| compound | symmetry | case | theory | remark | result |
|---|---|---|---|---|---|
| a-HfO₂ with a surface OH coverage of 6.7 per nm² | - | reaction O-H* + Hf(NMe2)4 → O-Hf(NMe2)3* + HNMe2 (Hf(NMe2)4 = tetrakis(dimethylamido)hafnium) at a full inhibitor layer of iodoethane (bound by EtI → C2H5* + I*; 1.7 per nm²), less one molecule per cell,, 1.19 nm² periodic slab model | r²SCAN+rVV10 | one patch of a glass that a learned potential made; other bonds change too | reacting H-N distance at the transition state 1.59 Å; reacting Hf-O distance at the transition state 2.36 Å; reacting O-H distance at the transition state 1.05 Å; reacting Hf-N distance at the transition state 2.17 Å |
| Ti-alloyed polar Pca2₁ Hf₀.₅Zr₀.₅O₂ with Ti on 6.25% of cation sites | - | (111) thin film under +2% epitaxial strain, equal biaxial, one Hf₁₅Zr₁₅Ti₂O₆₄ SQS supercell, single-domain, Cartesian 1 along the longest lattice vector of the polar cell, 3 along +P with fluorite as the zero of polarization | r²SCAN | not checked against measurements | elastic constant C44 80 GPa; elastic constant C55 39 GPa; elastic constant C66 96 GPa |
| tetragonal (P42/nmc) Hf0.5Zr0.5O2 with Sm on 12.5% of the cation sites and compensating vacancies on 3.12% of the O sites | - | stress-free, one quasi-random Hf14Zr14Sm4O62 cell | HSE06 on r²SCAN+rVV10 geometries | not checked against measurements; the tetragonal cell is distorted, and is tetragonal only on average; nearer to cubic than to tetragonal; 4f levels left out | computed band gap (counting any defect levels) 5.59 eV |
| SiHCl₂* dissociation to SiHCl* + Cl* at the (111) surface of rhodium | - | - | harmonic transition-state theory on rev-vdW-DF2 | this method missed its lab check on barriers | log10 of the forward rate constant in s⁻¹ (200 °C) 11.9; log10 of the forward rate constant in s⁻¹ (300 °C) 12.0; log10 of the forward rate constant in s⁻¹ (400 °C) 12.1; log10 of the backward rate constant in s⁻¹ (300 °C, per site at unit coverages) 6.5 |
| splitting of surface-bound AlF into adsorbed aluminum and fluorine atoms on Mo(111) | - | - | r²SCAN+rVV10//rev-vdW-DF2 | this method puts whole depositions too far uphill | reaction energy (each species adsorbed separately) 0.22 eV |
| interstitial O in amorphous InGaZnO4 of low density (4.75 g/cm³) | - | mean over sites | HSE06 (relaxed in HSE06) | a learned potential made the glass; not checked against measurements, and a related check on crystals missed | transition level below conduction band (0/-1) 0.78 eV; transition level above valence band (0/-2) 1.50 eV; transition level above valence band (0/-1) 1.90 eV; transition level below conduction band (-1/-2) 1.45 eV; transition level above valence band (-1/-2) 1.22 eV |
| Pd₅CdSe | #123 | DFT-r2SCAN optimised crystal structure | PBEsol + Boltzmann transport with a constant mean free path | the same calculation in r2SCAN missed its lab check | apparent carrier density from the size of the mean Hall coefficient at 295 K 4.77 ×10²² cm⁻³; Hall mobility at 295 K per nm of mean free path 0.511 cm²/(V s) |
| beta-Si₃N₄ | #176 | magnesium–oxygen complex (MgSi–ON), charge +1, spin 1, on the N site with 3 Si at a mean 1.74 Å, about C1 symmetry, nucleus: Mg with 3 N at 1.90 to 2.01 Å and 1 O at 1.94 Å, part of the defect, 1.97 Å from the atom with the most spin | r²SCAN on HSE06 geometries | - | quadrupole coupling eQVzz/h of ²⁵Mg -9.62 MHz; net spin on the atom (in its Voronoi cell) -0.003 electrons |
| CHNH₂* dissociation into NH₂* + CH* on the nitrogen-terminated (101̄1) surface of ε-TaN | - | - | RPBE//rev-vdW-DF2 | - | activation barrier from the adsorbed reactant 0.39 eV |
| rhombohedral BaTiO₃ | - | copper at an interstitial site (Cuᵢ) | G₀W₀@r²SCAN + r²SCAN relaxation energies | a lower state may be missing; less sure for a partly filled d or f shell; the host's gap is unsure; not converged with the cell's size; not checked against measurements | transition level above valence band (+3/+2) 1.12 eV; transition level above valence band (+2/+1) 2.55 eV |
| gas-phase MoOF₄ + SiH₂Cl₂ ligand-exchange product complex before dissociation into MoOClF₃ and SiH₂ClF | - | calculated as a singlet | ωB97X-D3(BJ) | - | Mo-F distance (bond that the reaction breaks) 2.52 Å; Mo-F Mayer bond order (bond that the reaction breaks) 0.15; Si-Cl distance (bond that the reaction breaks) 3.97 Å; Si-Cl Mayer bond order (bond that the reaction breaks) 0.00; Mo-Cl distance (bond that the reaction forms) 2.27 Å; Mo-Cl Mayer bond order (bond that the reaction forms) 1.10 |
| amorphous 10:1:1 indium-gallium-zinc oxide | - | In atom (bonded to 5 O at 2.07 to 2.18 Å), quenched, defect-free, sample ID 2 | r²SCAN | such values missed their lab check, which had only other elements; a learned potential made the glass | quadrupole coupling C_Q of ¹¹⁵In -133 MHz; field-gradient asymmetry η 0.88 |
| amorphous 3:1:2 indium-gallium-zinc oxide | - | mean spectrum of 8 random O atoms, melt-quench model no. 3, without defects, 1 eV smearing, energy calibration from the experimental ZnO peak position | r²SCAN with half a core hole | such values missed their lab check; a learned potential made the glass | onset of the O K-edge absorption (where the cross-section reaches 0.25 Mb) 531.74 eV; centroid of the O K-edge absorption (over 528 to 548 eV) 538.67 eV; peak energy of the O K-edge absorption (1st of 2 peaks) 533.8 eV; peak energy of the O K-edge absorption (2nd of 2 peaks) 538.0 eV |
| aqueous-phase [MoCl₅(H₂O)] | - | doublet state, octahedral geometry | B3LYP-D4/C-PCM with no outer waters | - | highest harmonic wavenumber 3779 cm-1 |
| gaseous SeCl(OMe) | - | name: chloro(methoxo)selenium | ωB97M-V without VV10//ωB97X-D3(BJ) | not checked against measurements | mean static electronic polarizability 9.06 Å³ |
| gas-phase reaction HF + cyclo[CH2SiH2CH2SiH2] → CH3SiH2CH2SiH2F | - | second reactant: a molecular model of a carbosilane ring of two Si; surface modeled: a low-k organosilicate | ωB97M-V//ωB97X-D3(BJ) | not checked against measurements | activation enthalpy at 298 K (from separated reactants, singlet path) 94.4 kJ/mol |
| the reaction Ru(C6H6)(tmm)(g) → Ru(s) + 7 C(s) + 3 CH4(g) | - | tmm: trimethylenemethane | r²SCAN+rVV10//rev-vdW-DF2 | this method missed its lab check, putting depositions too far uphill | electronic reaction energy -5.51 eV; reaction free energy with each gas at 1 bar (200 °C) -6.70 eV; reaction free energy with each gas at 1 bar (300 °C) -6.93 eV; reaction free energy with each gas at 1 bar (400 °C) -7.14 eV |
| am-Ru₅₀Ta₅₀ | - | ISPIN = 1 | RPBE on rescaled r²SCAN cells | not checked against measurements; a learned potential made the glass | density 14.03 g/cm³ |
| Si-terminated TaSi₂(101̄2) slab with adsorbed cyclo[CH₂CH₂CH₂CH₂CH₂] | - | - | rev-vdW-DF2 | - | longest C-C bond length within the adsorbate 1.55 Å |
| wurtzite ZnO | #186 | sulfur–sulfur complex (SO–SO), charge +2, atom: Zn with 2 O at 1.85 to 1.86 Å, 2 S at 2.38 Å and 1 Zn at 2.64 Å, 2.4 Å from the defect | r²SCAN | - | Bader charge of Zn (ground state) 1.14 e; change in the Bader charge of Zn (from the perfect crystal) -0.13 e |
| initially bare Si0.5Ge0.5(100), with buckled dimers (p(2×2)), after adsorbing 8.2 Br per nm² | - | removal of one surface atom as GeBr4(g), 1.23 nm² cell | r²SCAN+rVV10 | not checked against measurements; a rebuilt layer, which a real surface needn't reach; an upper bound; one random arrangement of the alloy | removal energy (at the easiest site found, with any ligands taken from the surface) 3.32 eV |
| bare NiAl(110) surface | - | surface Ni atom (bonded to 6 Al and 4 Ni, and to Cl of the adsorbate; 0.2 Å below the adsorbate-free surface's top heavy atom; one of 2 alike) beside reacted GeCl4 (split into Cl3Ge (on Al and Ni) and Cl (on Al and Ni)), 1.08 nm⁻² coverage | r²SCAN on r²SCAN+rVV10 geometries | other products may be lower | Bader charge of Ni (ground state) -1.41 e; Bader charge of Ni (with the core hole, counting its charge) -0.63 e; range of the initial-state Ni 2p3/2 shifts over the like atoms (highest less lowest) 0.05 eV |
| bare Si(100), with buckled dimers (p(2×2)) | - | one impact of a neutral 25 eV Ar atom, incident along the normal, aimed at a point 0.1 Å from the highest Si atom, on a line that passes 0.10 Å from Si at the top and 1.82 Å from Si 1.4 Å below the top, slab at 0 K, depths below the host's highest atom, negative above it | r²SCAN molecular dynamics | one trajectory, not a mean | depth of the projectile (at 57.2 fs) -0.54 Å; depth of the projectile (at 98.5 fs) -0.19 Å; depth of the projectile (at 182.1 fs) 0.12 Å; depth of the projectile (at 260.1 fs) -0.27 Å; depth of the projectile (at 323.1 fs) -1.30 Å; depth of the projectile (at 383.1 fs) -2.47 Å |
| gaseous SnH3(CF3) | - | name: trihydrido(trifluoromethyl)tin | PBE0-D3(BJ)//ωB97X-D3(BJ) | not checked against measurements | vertical ionization energy 11.11 eV; adiabatic ionization energy 9.73 eV; adiabatic electron affinity 0.29 eV; anion vertical detachment energy 1.90 eV |
| wurtzite GaN | #186 | diffusion of gallium-site tin via gallium vacancies, path: the lowest for long-range travel within one plane, charge -2 | PBEsol | a rival form or path lies close; not checked against measurements | lowest principal value of the saddle's elastic dipole less the ground state's orientation average (positive if it expands the crystal) -6.8 eV; middle principal value of the saddle's elastic dipole less the ground state's orientation average (positive if it expands the crystal) 3.0 eV; highest principal value of the saddle's elastic dipole less the ground state's orientation average (positive if it expands the crystal) 7.0 eV |
| NiSi | #62 | suspended (100)-oriented film, 0.77 nm in thickness,, 12-atomic-layer slab, both surfaces Si-terminated, unrelaxed spacing of 0.87 Å to the subsurface Ni layer, ordered O adlayer (5.4 atoms/nm²) on the top surface, T = 300 K, transport along [001] | r²SCAN | not checked against measurements | ballistic conductance per width 3.32 G₀/nm; ballistic conductance per cross-sectional area 0.335 ×10¹⁵ S/m²; ratio to the bulk's ballistic conductance per area 0.666; ratio to the bulk's conductivity (at the same constant relaxation time) 0.326; ratio to the clean film's ballistic conductance (along the same crystal direction) 0.837 |
| adsorbate-free Ru(0001) | - | C atom (in CH3Al; bonded to 3 H and Al) of reacted AlHMe2 (split into CH4Al (on Ru) and CH3 (on Ru)), 0.99 nm⁻² coverage | r²SCAN on r²SCAN+rVV10 geometries | other products may be lower | Bader charge of C (ground state) -0.76 e; Bader charge of C (with the core hole, counting its charge) -1.36 e; adsorbate's gain of Bader electrons with the core hole (which overstates the charge transfer) 0.64 |
| La,Si-codoped m-ZrO₂ (P21/c), 6.25% La and 3.12% Si per cation site, compensating V_O on 1.56% of O sites | - | unstressed, disorder represented by a single Zr₂₉La₂SiO₆₃ quasirandom cell | HSE06 on r²SCAN+rVV10 geometries | not checked against measurements; the monoclinic phase is strongly distorted | highest filled level relative to the polar Pca21 phase's (aligned at the anions) -0.08 eV; lowest empty level relative to the polar Pca21 phase's (aligned at the anions) 0.14 eV |
| interstitial H near the interface of SiO2 on Si0.75Ge0.25(001) strained to Si | - | 8.3 Å into the Si0.75Ge0.25 from interface 1, bonded to 1 Ge + 1 Si at charge +1, bonded to 1 Si at charge -1 | r²SCAN | one site in one model; the same calculation in HSE06 missed its lab check | effective correlation energy U (charge 0) -0.41 eV |
| O penetration TS at CoSi₂(111) (Si-terminated) | - | the most weakly bound atom of an adsorbed layer of 10.1 O atoms/nm² (5 per cell), with the others left on the surface, between its most stable site up to 2.58 Å deep and that 2.58 to 5.16 Å deep | rev-vdW-DF2 | the layer reconstructs the surface, and other reconstructions may be lower; the saddle leads to a state with a displaced host atom | height of O above the clean surface's top atoms -3.35 Å; distance from O to the nearest Si 1.69 Å; distance from O to the nearest Co 1.90 Å; distance from O to the nearest other O of the layer 5.12 Å; Bader charge of O -1.55 e |
| product complex of the gas-phase ligand exchange Rh(C2H4)2Cp + AlH3 → RhH(C2H4)2 + AlH2Cp | - | calculated as a singlet | ωB97X-D3(BJ) | - | entropy at 298 K and 1 bar relative to the separated reactants -141.2 J/(mol K); Rh-Al distance (additional bond between the two reactants) 2.44 Å; Rh-Al Mayer bond order (additional bond between the two reactants) 0.48; Rh-H distance (additional bond between the two reactants) 1.69 Å; Rh-H Mayer bond order (additional bond between the two reactants) 0.42; total Hirshfeld charge on the first reactant's atoms 0.03 e |
| magnesium- and hafnium-codoped wurtzite AlN, with 8.33% and 8.33% of cation sites occupied, respectively | - | (0001) film, equibiaxial strain -3%, one SQS realization, cell contents Al₄₀Mg₄Hf₄N₄₈ | LDA | not checked against measurements | static permittivity perpendicular to c (at fixed strain) 8.38; static permittivity along c (at fixed strain) 10.40 |